[optB88-vdW] MoWS2Te2 (P-6m2, #187): minimum optical phonon frequency ω_min at the Γ point (imaginary modes negative) = 24.16 cm⁻¹
[MACE-MPA-0 (machine-learned potential)] RbYOSe (Pmm2) (remark: doubtful: it relaxed to a cell whose proportions differ from the given one's by over 8%): minimum optical phonon frequency ω_min at the Γ point (imaginary modes negative) = 27.26 cm⁻¹